{"compound": "chalcopyrite CdSnP2", "space_group": "I-42d", "method": "HSE06 with spin-orbit coupling where it matters, averaged at 300 K, over all directions", "mean hole mass in HSE06 [mₑ]": 0.44}